SCAN predicts that GaAlS₃ (Pnma) (remark: doubtful: it includes the strain energy of another functional's geometry) has a formation energy of -1.05 eV per atom.